Simulation summary

Ti2Si3C5 (space group P3m1, no. 156) | SevenNet-0 (machine-learned potential) | Voigt–Reuss–Hill shear modulus: 51.94 GPa | modulus of elasticity (Hill average): 144.0 GPa | elastic constant C11: 317.8 GPa | elastic constant C12: 155.0 GPa | elastic constant C13: 143.9 GPa | elastic constant C33: 377.9 GPa
MoW2Se3Te3 (space group Cm, no. 8) | PET-OMat-S+D3(BJ) (machine-learned potential) | Voigt–Reuss–Hill shear modulus: 36.14 GPa | modulus of elasticity (Hill average): 89.26 GPa | highest phonon frequency at q = 0 for the cell used in the calculation: 301.4 1/cm | alloy formation enthalpy from the R3m parent compounds MoSeTe and WSeTe: 0.295 meV atom⁻¹ | Poisson's ratio (Voigt–Reuss–Hill average): 0.235
RuCuAl2 (space group Cmme, no. 67) | MACE-MPA-0 (machine-learned potential) | Voigt–Reuss–Hill shear modulus: 60.06 GPa | modulus of elasticity (Hill average): 160.3 GPa | Poisson's ratio (Voigt–Reuss–Hill average): 0.335 | v_L (polycrystal): 6.007 km s⁻¹ | transverse acoustic velocity v_T in polycrystalline form: 2.993 km s⁻¹ | Debye temperature Θ_D from the average sound velocity: 419.5 K
Pt4Ni3 (space group Cm) | EAM (force field) | Voigt–Reuss–Hill shear modulus: 56.13 GPa | modulus of elasticity (Hill average): 155.1 GPa
HfCoNiSi2 (space group C2/m) | MACE-MPA-0 (machine-learned potential) | Voigt–Reuss–Hill shear modulus: 86.44 GPa | modulus of elasticity (Hill average): 222.2 GPa | Poisson's ratio (Voigt–Reuss–Hill average): 0.285 | v_L (polycrystal): 5.774 km s⁻¹ | transverse acoustic velocity v_T in polycrystalline form: 3.165 km s⁻¹ | Debye temperature Θ_D from the average sound velocity: 440.6 K
c-silicon | GGA-PBEsol | Voigt–Reuss–Hill shear modulus: 61.65 GPa | modulus of elasticity (Hill average): 151.7 GPa | elastic constant C11: 156.6 GPa | elastic constant C12: 62.42 GPa | elastic constant C44: 73.86 GPa | Poisson's ratio (Voigt–Reuss–Hill average): 0.230 [experimental value: shear modulus = 65.97 GPa (298 K), Young's modulus = 169 GPa (diamond, 298 K, in the (111) plane), C11 = 165.8 GPa (diamond cubic, single crystal, 298 K, p-type, 410 ohm cm), C12 = 63.9 GPa (diamond, 300 K), C44 = 80 GPa (single crystal, 300 K), Poisson's ratio = 0.27 (single crystal, in (100) plane)]
ordered Al0.5In0.5P (space group P-4m2, no. 115) | GFN1-xTB (tight binding) | Voigt–Reuss–Hill shear modulus: 28.47 GPa | modulus of elasticity (Hill average): 75.17 GPa | alloy formation enthalpy from the F-43m parent compounds InP and AlP: -193.2 meV atom⁻¹ | Poisson's ratio (Voigt–Reuss–Hill average): 0.320 | v_L (polycrystal): 5.497 km s⁻¹ | transverse acoustic velocity v_T in polycrystalline form: 2.827 km s⁻¹
TaVNbTe6 (space group Cm, no. 8) | MACE-MPA-0 (machine-learned potential) | Voigt–Reuss–Hill shear modulus: 19.58 GPa | modulus of elasticity (Hill average): 49.10 GPa | highest phonon frequency at q = 0 for the cell used in the calculation: 240.4 1/cm | alloy formation enthalpy from the C2/m parent compounds Ta2NbTe6 and V2NbTe6: 8.197 meV atom⁻¹
MoGeSi (space group I4mm) | MACE-MPA-0 (machine-learned potential) | Voigt–Reuss–Hill shear modulus: 143.7 GPa | modulus of elasticity (Hill average): 344.2 GPa | elastic constant C11: 381.8 GPa | elastic constant C12: 116.4 GPa | elastic constant C13: 84.63 GPa | elastic constant C33: 372.1 GPa
Ta2NbW3C5 (space group P1, no. 1) | PET-OMAD-S (machine-learned potential) | Voigt–Reuss–Hill shear modulus: 169.0 GPa | modulus of elasticity (Hill average): 430.8 GPa | highest phonon frequency at q = 0 for the cell used in the calculation: 737.2 1/cm | alloy formation enthalpy from the Cm parent compounds Nb3W3C5 and Ta3W3C5: -0.301 meV atom⁻¹ | Poisson's ratio (Voigt–Reuss–Hill average): 0.275 | v_L (polycrystal): 6.151 km s⁻¹
CaPbB4C4 (space group I422, no. 97) | SevenNet-0 (machine-learned potential) | Voigt–Reuss–Hill shear modulus: 38.87 GPa | modulus of elasticity (Hill average): 103.5 GPa | highest phonon frequency at q = 0 for the cell used in the calculation: 1380 1/cm | Poisson's ratio (Voigt–Reuss–Hill average): 0.332 | v_L (polycrystal): 5.640 km s⁻¹ | transverse acoustic velocity v_T in polycrystalline form: 2.831 km s⁻¹
Cd2Hg3SeTe4 (space group Imm2) | Stillinger-Weber (force field) | Voigt–Reuss–Hill shear modulus: 17.03 GPa | modulus of elasticity (Hill average): 45.23 GPa | Poisson's ratio (Voigt–Reuss–Hill average): 0.328 | v_L (polycrystal): 3.038 km s⁻¹ | transverse acoustic velocity v_T in polycrystalline form: 1.537 km s⁻¹ | Debye temperature Θ_D from the average sound velocity: 160.6 K
CsRb4Ca2As3 (space group I4/mmm, no. 139) | PET-MAD-S 1.6+D3(BJ) (machine-learned potential) | Voigt–Reuss–Hill shear modulus: 14.40 GPa | modulus of elasticity (Hill average): 35.64 GPa | elastic constant C11: 43.62 GPa | elastic constant C12: 16.45 GPa | elastic constant C13: 10.78 GPa | elastic constant C33: 40.88 GPa
spinel cadmium thioaluminate | GGA-PBE | Voigt–Reuss–Hill shear modulus: 33.82 GPa | modulus of elasticity (Hill average): 88.87 GPa | elastic constant C11: 102.7 GPa | elastic constant C12: 68.16 GPa | elastic constant C44: 52.93 GPa | Poisson's ratio (Voigt–Reuss–Hill average): 0.314
ordered In0.8Ga0.2Sb (space group Cm, no. 8) | GGA-PBE (remark: doubtful) | Voigt–Reuss–Hill shear modulus: 18.51 GPa | modulus of elasticity (Hill average): 47.76 GPa | Poisson's ratio (Voigt–Reuss–Hill average): 0.290 | H_V (empirical estimate): 2.795 GPa | v_L (polycrystal): 3.413 km s⁻¹ | transverse acoustic velocity v_T in polycrystalline form: 1.856 km s⁻¹
Y3HoN4 (space group Pm-3m) | PET-OMat-S (machine-learned potential) | Voigt–Reuss–Hill shear modulus: 120.9 GPa | modulus of elasticity (Hill average): 288.2 GPa | highest phonon frequency at q = 0 for the cell used in the calculation: 432.2 1/cm | alloy formation enthalpy from the Fm-3m parent compounds HoN and YN: 0.383 meV atom⁻¹ | Poisson's ratio (Voigt–Reuss–Hill average): 0.192 | v_L (polycrystal): 6.782 km s⁻¹
Hg5Se2Te3 (space group Imm2) | PET-OMat-S (machine-learned potential) | Voigt–Reuss–Hill shear modulus: 14.34 GPa | modulus of elasticity (Hill average): 38.04 GPa | Poisson's ratio (Voigt–Reuss–Hill average): 0.327 | v_L (polycrystal): 2.735 km s⁻¹ | transverse acoustic velocity v_T in polycrystalline form: 1.387 km s⁻¹ | Debye temperature Θ_D from the average sound velocity: 142.3 K
In4AlGa3O12 (space group R3, no. 146) | MACE-MPA-0 (machine-learned potential) | Voigt–Reuss–Hill shear modulus: 75.33 GPa | modulus of elasticity (Hill average): 197.8 GPa | highest phonon frequency at q = 0 for the cell used in the calculation: 622.2 1/cm | Poisson's ratio (Voigt–Reuss–Hill average): 0.313 | v_L (polycrystal): 6.536 km s⁻¹ | transverse acoustic velocity v_T in polycrystalline form: 3.409 km s⁻¹
TiNbSi2 (space group Immm, no. 71) | PET-OMat-S (machine-learned potential) | Voigt–Reuss–Hill shear modulus: 68.96 GPa | modulus of elasticity (Hill average): 179.7 GPa | Poisson's ratio (Voigt–Reuss–Hill average): 0.303 | v_L (polycrystal): 6.772 km s⁻¹ | transverse acoustic velocity v_T in polycrystalline form: 3.601 km s⁻¹ | Debye temperature Θ_D from the average sound velocity: 481.8 K
AlIn3P4 (space group P-43m) | PBE+D4 | Voigt–Reuss–Hill shear modulus: 34.32 GPa | modulus of elasticity (Hill average): 88.67 GPa | alloy formation enthalpy from the F-43m parent compounds InP and AlP: 8.504 meV atom⁻¹ | Poisson's ratio (Voigt–Reuss–Hill average): 0.292 | H_V (empirical estimate): 5.183 GPa | v_L (polycrystal): 5.225 km s⁻¹
CaZrTe3 (space group Pnma) | PET-MAD-S 1.6 (machine-learned potential) | Voigt–Reuss–Hill shear modulus: 20.53 GPa | modulus of elasticity (Hill average): 53.26 GPa | highest phonon frequency at q = 0 for the cell used in the calculation: 215.7 1/cm
Ta2Nb2CN3 (space group P3m1, no. 156) | PET-OMat-S (machine-learned potential) | Voigt–Reuss–Hill shear modulus: 197.5 GPa | modulus of elasticity (Hill average): 489.9 GPa | elastic constant C11: 561.4 GPa | elastic constant C12: 169.5 GPa | elastic constant C13: 164.1 GPa | elastic constant C33: 725.4 GPa
In2GaAl3Sb6 (space group Cm, no. 8) | DFT-LDA | Voigt–Reuss–Hill shear modulus: 28.84 GPa | modulus of elasticity (Hill average): 73.20 GPa | Poisson's ratio (Voigt–Reuss–Hill average): 0.269 | H_V (empirical estimate): 4.354 GPa
Hf3CN2 (space group C2/m, no. 12) | PET-OMAD-S (machine-learned potential) | Voigt–Reuss–Hill shear modulus: 166.6 GPa | modulus of elasticity (Hill average): 409.6 GPa | Poisson's ratio (Voigt–Reuss–Hill average): 0.229 | v_L (polycrystal): 5.893 km s⁻¹ | transverse acoustic velocity v_T in polycrystalline form: 3.492 km s⁻¹ | Debye temperature Θ_D from the average sound velocity: 507.9 K
Ru3Al (space group Immm) | SevenNet-l3i5 (machine-learned potential) (remark: doubtful: it relaxed to a cell whose proportions differ from the given one's by over 8%) | Voigt–Reuss–Hill shear modulus: 51.62 GPa | modulus of elasticity (Hill average): 144.8 GPa | Poisson's ratio (Voigt–Reuss–Hill average): 0.403 | v_L (polycrystal): 5.662 km s⁻¹ | transverse acoustic velocity v_T in polycrystalline form: 2.282 km s⁻¹ | Debye temperature Θ_D from the average sound velocity: 320.5 K
ordered Zr0.5Ti0.5Si (space group P2_1/m, no. 11) | PET-MAD-S 1.6 (machine-learned potential) | Voigt–Reuss–Hill shear modulus: 93.55 GPa | modulus of elasticity (Hill average): 227.5 GPa
Zr3SSe5 (space group Cm, no. 8) | r2SCAN+D3(BJ) | Voigt–Reuss–Hill shear modulus: 24.05 GPa | modulus of elasticity (Hill average): 58.55 GPa | Poisson's ratio (Voigt–Reuss–Hill average): 0.217
Se3S (space group Im-3m, no. 229) | PET-OMat-S (machine-learned potential) | Voigt–Reuss–Hill shear modulus: 7.59 GPa | modulus of elasticity (Hill average): 21.91 GPa | Poisson's ratio (Voigt–Reuss–Hill average): 0.444
Ni3Al4 (space group C2/m, no. 12) | MEAM (force field) (remark: doubtful: it relaxed to a cell whose proportions differ from the given one's by over 8%) | Voigt–Reuss–Hill shear modulus: 45.68 GPa | modulus of elasticity (Hill average): 120.8 GPa | Poisson's ratio (Voigt–Reuss–Hill average): 0.323 | v_L (polycrystal): 6.010 km s⁻¹ | transverse acoustic velocity v_T in polycrystalline form: 3.076 km s⁻¹ | Debye temperature Θ_D from the average sound velocity: 426.1 K
Hf2GeSi3N8 (space group Pm, no. 6) | PET-OMAD-S (machine-learned potential) | Voigt–Reuss–Hill shear modulus: 57.81 GPa | modulus of elasticity (Hill average): 157.4 GPa | highest phonon frequency at q = 0 for the cell used in the calculation: 1004 1/cm | Poisson's ratio (Voigt–Reuss–Hill average): 0.362 | v_L (polycrystal): 6.715 km s⁻¹ | transverse acoustic velocity v_T in polycrystalline form: 3.126 km s⁻¹
W2MoSi3Ge3 (space group C2, no. 5) | PET-MAD-S 1.6 (machine-learned potential) | Voigt–Reuss–Hill shear modulus: 134.2 GPa | modulus of elasticity (Hill average): 322.4 GPa | highest phonon frequency at q = 0 for the cell used in the calculation: 365.8 1/cm | alloy formation enthalpy from the C222 parent compounds W2MoSi6 and W2MoGe6: 31.81 meV atom⁻¹
FePdSnPb3 (space group C2, no. 5) | SevenNet-0 (machine-learned potential) | Voigt–Reuss–Hill shear modulus: 15.63 GPa | modulus of elasticity (Hill average): 43.01 GPa | highest phonon frequency at q = 0 for the cell used in the calculation: 152.8 1/cm | alloy formation enthalpy from the I422 parent compounds FePdPb4 and FePdSn4: 9.385 meV atom⁻¹